Q: What does HSE give for PdPtCu2 (P4/mmm, tetragonal) (remark: doubtful: it includes the strain energy of another functional's geometry)?
A: The mixing energy relative to PdCu and PtCu in the Pm-3m structure is -9.056 meV per atom.

Q: What does LDA give for Pd3PtCu4 (Im-3m, cubic) (remark: doubtful: it includes the strain energy of another functional's geometry)?
A: The mixing energy relative to PdCu and PtCu in the Pm-3m structure is -8.417 meV per atom.